Computed values

Task: estimate the HISS result for Si on Ga's site with added H near the interface of pseudomorphic Al0.25Ga0.75N on GaN(0001) (4.2 Å into the Al0.25Ga0.75N from interface 1, the Ga face, (0001), of GaN against Al0.25Ga0.75N) (remark: one site in one model; the passivant doesn't stay bonded at the defect; not checked against measurements).
Answer: binding energy with respect to atomic H (positive = exothermic binding), q = +1 → +1 -0.69 eV

Q: What does hybrid DFT (HSE06) give for the oxygen vacancy with an added hydrogen atom near the interface of Al2O3 deposited on GaN(0001) (1.1 Å into the amorphous Al2O3 from interface 2, the N face, (000-1), of GaN against Al2O3) (remark: one site in one model; the defect moves or rebonds away from this site; a lower structure may be missing; the passivant doesn't stay bonded at the defect; its depth differs with its charge; not checked against measurements)?
A: The energy gain upon attaching an isolated hydrogen atom with the electron chemical potential at the VBM of GaN is 3.28 eV and the Eb vs. free H atom (EF = Ev + Eg/2 in GaN, > 0 if bound) is 1.68 eV.

Q: What does DFT (r2SCAN) give for an O vacancy with added H near the interface of amorphous HfO2 on amorphous Al2O3 (5.5 Å into the amorphous HfO2 from interface 1) (remark: one site in one model; includes a wider rearrangement of the stack; not checked against measurements)?
A: The binding energy with respect to atomic H (positive = exothermic binding), q = +1 → +1 is 3.72 eV and the detachment energy of hydrogen as a free atom when the Fermi level lies at the conduction band edge of amorphous HfO2 is 2.62 eV.

Q: What does DFT (r2SCAN) give for Ge substituting for Ga, with H added, near the a-HfO2/a-InGaZnO4 interface (2.9 Å into the amorphous InGaZnO4 from interface 1) (remark: one site in one model; includes a wider rearrangement of the stack; not checked against measurements)?
A: The binding energy with respect to atomic H (positive = exothermic binding), q = +1 → +1 is 2.05 eV.

Task: estimate the hybrid DFT (HSE06) result for near-interfacial V_O defect with one H atom added, a-HfO2 on a-SiO2 (0.8 Å into the amorphous SiO2 from interface 1) (remark: one site in one model; a nearby site is lower; a lower state of another sort isn't counted; the passivant doesn't stay bonded at the defect; not checked against measurements).
Answer: Eb(H) at EF = EV of a-HfO2 (vs. free H atom, Eb > 0 means bound) 4.90 eV

Task: estimate the DFT (r2SCAN) result for C substituting for O, with H added, near the a-Al2O3/a-InGa3Zn2O8 interface (1.0 Å into the amorphous InGa3Zn2O8 from interface 1) (remark: one site in one model; includes a wider rearrangement of the stack; the passivant doesn't stay bonded at the defect; an unsure charge correction; not checked against measurements).
Answer: binding energy with respect to atomic H (positive = exothermic binding), q = +3 → +3 2.45 eV

Q: What does DFT (r2SCAN) give for a Si dangling bond with three N back-bonds plus an added H atom near the interface between Si3N4 and GaN(1-100) (5.0 Å into the amorphous Si3N4 from interface 2) (remark: one site in one model; a lower structure may be missing; a form with H as a separate proton is probably lower; not checked against measurements)?
A: The binding energy with respect to atomic H (positive = exothermic binding), q = 0 → 0 is 3.77 eV, the energy gain upon attaching an isolated hydrogen atom with the electron chemical potential at the VBM of GaN is 0.89 eV and the Eb vs. free H atom (EF = Ev + Eg/2 in GaN, > 0 if bound) is 2.07 eV.

Task: estimate the DFT (r2SCAN) result for near-interfacial V_O defect with one H atom added, a-Hf0.5Zr0.5O2 on a-SiO2 (1.2 Å into the amorphous Hf0.5Zr0.5O2 from interface 1) (remark: one site in one model; a nearby site is lower; a lower state of another sort isn't counted; a lower structure may be missing; the passivant doesn't stay bonded at the defect; includes a wider rearrangement of the stack; not checked against measurements).
Answer: Eb(H) at EF = EV of a-Hf0.5Zr0.5O2 (vs. free H atom, Eb > 0 means bound) 5.21 eV and E_bind of H (isolated-atom reference, positive = stable against loss of the atom), EF at mid-gap of amorphous Hf0.5Zr0.5O2 3.10 eV